DFT results

With r²SCAN + T-matrix and Boltzmann transport, we obtain for Mg on C's site in C in Fd-3m (charge +1, 3 unpaired electrons, no free-carrier scattering, 1e20 defects/cm³) (remark: this method missed its lab check on dopants that give free carriers; leaves out scattering by the defect's spin or reorientation) a lattice thermal conductivity at 300 K (with only the defect's mass change) of 1210 W/(m K) and a lattice thermal conductivity at 300 K (with only the defect's force-constant change) of 649 W/(m K).
Calculations on gaseous InCl(NH2)2⁻ (doublet, anion of: diamidochloroindium) with ωB97X-D3(BJ) yield a lowest Hirshfeld spin population on one amido ligand of 0.10 and a highest Hirshfeld spin population on one amido ligand of 0.13.
With TASK, we obtain for a Si vacancy near the interface of SiO2 on 4H-SiC(11-20) (2.3 Å into the 4H-SiC from interface 1) (remark: one site in one model; the same calculation in HSE06 missed its lab check) a transition level above valence band of 4H-SiC (-2/-3) of 2.78 eV.
Calculations on the etch step (*N)SiF3 + HF(g) + H2O(g) → *NH + H2O(g) + SiF4(g) (HF breaking the last Si-N back bond, with H2O as the proton's relay; once the site has reacted with 2 HF; the site also has a dative bond to *NH2) on amorphous Si3N4 with 4.3 NH2 and 4.3 NH per nm² (at the Si that starts bonded to F at 1.61, F at 1.61, F at 1.63, N at 1.72 and N at 2.15 Å, whose 1.72 Å bond breaks, 1.16 nm² cell) with rev-vdW-DF2//r²SCAN+rVV10 (remark: not checked against measurements; its edge-sharing tetrahedra may be unusually reactive; one patch of a glass that a learned potential made; one site of one small amorphous model; the surface is metastable, as it has a lower form) yield a reaction energy (from the separated reactants to the separated products) of -0.45 eV, a reaction energy (from the separated reactants to the adsorbed products, before desorption) of -1.75 eV and a desorption energy of both gaseous products of 1.30 eV.
Calculations on the gas-phase dissociation SiMe(NC4H8)⁻ → Si(NC4H8)⁻ + CH3 (ligand: pyrrolidino) with ωB97M-V//ωB97X-D3(BJ) (remark: not checked against measurements; a ground state's spin is unsure; more diffuse functions might bind the anion more; the ion is at best metastable) yield a dissociation energy at 0 K of 2.86 eV.
With HSE06 on r²SCAN geometries, we obtain for a Zn atom (bonded to 5 O at 2.00 to 2.30 Å) in amorphous InGaZnO4 (cooled at 3 K/ps) (defect-free, quenched sample 8) (remark: such values missed their lab check; a learned potential made the glass) a quadrupole coupling C_Q of ⁶⁷Zn of -21.1 MHz.
Calculations on trigonal Ti3O in P-31c with rev-vdW-DF2 (remark: not checked against measurements) yield a harmonic enthalpy of formation at 298 K (from solid Ti and O2 gas at 1 bar) of -1.492 eV/atom.
Calculations on freestanding monolayer h-BN with P substituted at the B site with dielectric-dependent range-separated hybrid r²SCAN yield a most stable charge with Fermi level in mid gap of 0.00 e, a highest stable charge of 1 e and a lowest stable charge of 0.00 e.
Calculations on the gas-phase dissociative electron attachment e⁻ + SeMe(SH) → SeMe⁻ + SH with ωB97M-V//ωB97X-D3(BJ) (remark: not checked against measurements) yield a thermochemical threshold energy at 0 K of 0.71 eV.
With r²SCAN-D4//ωB97X-D3(BJ), we obtain for the gas-phase dissociation GaMe(iPr) → GaMe + iPr (remark: not checked against measurements) a bond dissociation energy at 0 K of 1.01 eV.
Calculations on the aqueous cleavage of the Si-Si bond of Si(SiH3)(OH)2-SiH3 (a cluster model of silicon) by H3PO4 (3 further explicit waters, etchant at 1 mol/L, direct path with no adduct) with r²SCAN-D4/SMD//B3LYP-D4 (remark: this method missed its lab check) yield a Gibbs energy barrier at 25 °C (largest rise from the reactants or any minimum reached first) of 86.2 kJ/mol and a log10 of the Eyring rate per bond in s⁻¹ (25 °C, 1 mol/L of etchant) of -2.3.
Calculations on a Ga atom (neighbours O at 1.83, 1.90, 2.01, 2.03 and 2.07 Å; nearest metal Ga at 2.98 Å; 2.09 Å from the defect) at an O vacancy (charge +1; the missing O was bonded to 1 In and 3 Ga; nearest metals Ga at 2.1 Å, In at 2.1 Å, Ga at 2.2 Å, Ga at 2.4 Å and Ga at 3.2 Å) in amorphous InGaO_x (In/Ga = 1/2) with LAK on r²SCAN geometries (remark: not checked against measurements; a learned potential made the glass; it may ionize in a larger cell; the isotropic part lacks core polarization; this form is never the stable one in HSE06) yield an isotropic ⁶⁹Ga hyperfine coupling of 128 MHz, a principal ⁶⁹Ga hyperfine value (smallest in size) of 123 MHz, a principal ⁶⁹Ga hyperfine value (middle in size) of 123 MHz and a principal ⁶⁹Ga hyperfine value (largest in size) of 138 MHz.
With HSE06 (relaxed in HSE06), we obtain for nitrogen substituting for oxygen in amorphous indium gallium zinc oxide (In:Ga:Zn = 2:1:2) (at an O site originally bonded to Ga at 1.90 Å, In at 2.04 Å, In at 2.11 Å) (remark: a learned potential made the glass; not checked against measurements, and a related check on crystals missed; one site in one model) an effective correlation energy U of -0.58 eV.
With r²SCAN+rVV10//rev-vdW-DF2, we obtain for the elementary step AlH3Br* + * → AlH2Br* + H* on W(110) (remark: the same calculation in rev-vdW-DF2 missed its lab check) an activation barrier from the adsorbed reactant of 0.03 eV.
With BEEF-vdW on rescaled rev-vdW-DF2 geometries, we obtain for Cu in place of one Ta atom 0.8 Å below the Si-terminated TaSi2(10-12) surface (remark: the same calculation in rev-vdW-DF2 missed its lab check on pure metals) a substitution energy (Cu taken from solid Cu, Ta returned to solid Ta) of 1.58 eV and a segregation energy (from the like site 4.2 Å deep, negative if this site is favored) of -1.81 eV.
Calculations on the polar dissociation of an isolated NiCl(OH) molecule to NiCl⁺ and OH⁻ by electron impact with B2GP-PLYP-D3(BJ)//ωB97X-D3(BJ) (remark: not checked against measurements) yield a thermochemical threshold energy at 0 K of 11.20 eV.
With detailed balance with unit sticking on optB88-vdW//rev-vdW-DF2, we obtain for CH3Br adsorbed on Mo(110) (remark: the same calculation in rev-vdW-DF2 missed its lab check on binding energies) a log10 of the desorption rate constant in s⁻¹ (200 °C) of 5.8, a log10 of the desorption rate constant in s⁻¹ (300 °C) of 7.4 and a log10 of the desorption rate constant in s⁻¹ (400 °C) of 8.5.
Calculations on the gas-phase reaction tmeda → 2 CH3N(CH2)CH3 (tmeda: tetramethylethylenediamine) with r²SCAN-D4//PBE0-D3(BJ) (remark: not checked against measurements) yield a reaction enthalpy at 298 K of 263.3 kJ/mol.
With DFT (LDA), we obtain for the RP-type layered perovskite Sr2SnO4 (stress-free, space group P42/ncm, the ideal Ruddlesden-Popper cell's axes a ≤ b, single domain at 0 K and fixed strain) a static permittivity along a of 15.5, a static permittivity along b of 15.5 and a static permittivity along c of 11.3.
Calculations on SiHI2 on Ni-terminated delta-Ni2Si(100) (axes b < a < c) with r²SCAN+rVV10//rev-vdW-DF2 (remark: the same calculation in rev-vdW-DF2 missed its lab check; some starts fell apart, so it may be short-lived) yield a formation energy (against HI(g), SiH4(g) and H2(g)) of -4.37 eV.
With HSE06-D3(BJ)//r²SCAN+rVV10, we obtain for the ligand transfer F* + HCl → Cl* + HF, which hands Cl to a top In atom (originally bonded to 3 O and 3 F) on fluorine-terminated bixbyite-type In2O3(111) with a F surface density of 3.4 nm⁻² (1.78 nm² cell) (remark: not checked against measurements) an adsorption energy before reaction (negative if bound) of -0.23 eV, a reaction energy (from the separated reactants to the separated products) of -0.57 eV, a reaction energy (from the separated reactants to the adsorbed products, before desorption) of -1.58 eV and a desorption energy of the gaseous product of 1.00 eV.
Calculations on the reaction C6H6N* + H2 → aniline + H* at a full inhibitor layer of aniline (bound by aniline + OH* → C6H6N* + H2O; 4.5 per nm²) on amorphous Al2O3 with 7.2 OH per nm² (1.11 nm² cell) with r²SCAN+rVV10 (remark: this method missed its lab check on layers' densities and losses; one patch of a glass that a learned potential made; the slab has a lower form) yield an activation barrier (from the adsorbed state) of 1.71 eV, a transition-state energy (relative to the separated reactants) of 1.65 eV, a reaction energy (from the separated reactants to the adsorbed products) of 1.03 eV, a reaction energy (from the separated reactants to the separated products) of 1.55 eV and a desorption energy of the gaseous product of 0.52 eV.
With rev-vdW-DF2, we obtain for an ordered monolayer of the thiol C12H23F3S (R-SH → RS* + ½ H2, R = 12,12,12-trifluorododecyl) on clean Ru(0001) (3.17 molecules per nm², 1 per cell) (remark: this kind of calculation missed its lab check; such tilts were far too large) a tilt of the tails from the surface normal of 56 degrees.
Calculations on Pca2_1 Hf0.5Zr0.5O2:(Ga,Sc) with 3.12% Ga and 3.12% Sc on the cation sublattice and 1.56% charge-compensating V_O on the O sublattice (stress-free, one quasi-random Hf15Zr15GaScO63 cell, lowest unconstrained path found for polarization reversal in 32 formula units) with DFT-PBEsol (remark: not checked against measurements) yield a switching barrier of 42.6 meV per formula unit.
Calculations on the aqueous conversion of [VO2(H2PO4)(OH)]⁻ (tetrahedral, singlet, ligand bound by 1 phosphoryl O, protonated at phosphoryl O ×2) to [VO(HPO4)(OH)2]⁻ (square pyramidal, singlet, ligand bound by 2 phosphoryl O, protonated at phosphoryl O) (balanced by liquid water; ligand, in any protonation state: phosphate) with PBE0-D3(BJ)/SMD//B3LYP-D4 with no outer waters (remark: not checked against measurements) yield a standard Gibbs energy change at 25 °C of 13.5 kJ/mol.
Calculations on the reaction HBr(g) → Br(surface) + 1/2 H2(g) on Br-covered Al(110) at a coverage of 13.3 Br atoms/nm², starting from the clean surface (0.90 nm² cell) with r²SCAN+rVV10 (remark: this method missed its lab check; a rebuilt layer, which a real surface needn't reach) yield a mean reaction energy (from zero up to this coverage) of -1.47 eV.
Calculations on gas-phase OH⁺ formation via e⁻ + HfO(OH)2 → HfO(OH) + OH⁺ + 2e⁻ with ωB97M-V//ωB97X-D3(BJ) (remark: not checked against measurements) yield a thermochemical threshold energy at 0 K of 18.20 eV.
Calculations on TaH2_ad on N-term. ε-TaN(10-11) with rev-vdW-DF2 yield a net Bader charge on the adsorbate of 0.34 e, a work function change on adsorption (one adsorbate per 1.12 nm²) of -0.35 eV and a highest harmonic wavenumber of the adsorbate of 1469 cm-1.
With r²SCAN+rVV10, we obtain for the reaction [C5H13O2Si]* + Ru(tmm)(CO)3 → [C5H13O2Si]Ru(tmm)(CO)2* + CO (Ru(tmm)(CO)3 = tricarbonyl(trimethylenemethane)ruthenium) at a full inhibitor layer of trimethoxy(propyl)silane (bound by Si(nPr)(OMe)3 + H* → SiC5H13O2* + CH4O; 2.8 per nm²) on a-SiO2 slab with 4.1 surface OH per nm² (1.45 nm² cell) (remark: an unconfirmed saddle; one patch of a glass that a learned potential made; the slab has a lower form) a reacting Ru-O distance at the transition state of 2.84 Å and a reacting Ru-C distance at the transition state of 2.89 Å.
With PBEsol on rescaled r²SCAN geometries (VASP), we obtain for Hf on Si's site at the intrinsic stacking fault on (111) in Si in Fd-3m (charge 0, relative to its site in the bulk) (remark: not checked against measurements; a lower structure may be missing) a site energy (0.4 Å from the fault's middle, in hexagonal stacking) of -0.696 eV, a site energy (2.8 Å from the fault's middle, in hexagonal stacking) of -0.070 eV and a site energy (3.6 Å from the fault's middle, in cubic stacking) of -0.711 eV.
Calculations on Ge–Si bond cleavage in Ge(SiH3)F2-SiH3 (a cluster model of SiGe) by HF2⁻ in aqueous solution (3 further explicit waters, etchant at 1 mol/L, associative path) with PBE0-D3(BJ)/SMD//B3LYP-D4 (remark: this method missed its lab check) yield a Gibbs energy of the third intermediate relative to the separated reactants (adduct, 25 °C) of 75.6 kJ/mol, a Gibbs energy of the fourth transition state relative to the separated reactants (Ge-Si breaks, 25 °C) of 146.4 kJ/mol, a Gibbs energy of the fourth intermediate relative to the separated reactants (with the bond broken and a new group on the center, 25 °C) of 133.6 kJ/mol and a Gibbs energy of the product complex relative to the separated reactants (25 °C) of -8.6 kJ/mol.
With ωB97M-V//ωB97X-D3(BJ), we obtain for the gas-phase dissociation i-C3F7OCH3⁻ (in loosely held pieces) → CH3OCFCF3⁻ + CF3 (parent molecule: heptafluoroisopropyl methyl ether) (remark: not checked against measurements) a dissociation energy at 0 K of 2.97 eV.